Task: estimate the r2SCAN on a learned potential's geometries result for an added oxygen atom in amorphous Ta4N5 (ensemble average over cells) (remark: a lower path may have been missed; a learned potential made the glass).
Answer: mean hop length along the easiest endless path 1.5 Å